Calculations on cubic zirconium oxysulfide with r2SCAN meta-GGA yield an electronic permittivity behind the polarons of 7.01, a static permittivity behind the polarons of 16.9 and a mean energy of the longitudinal polar phonons of 60 meV.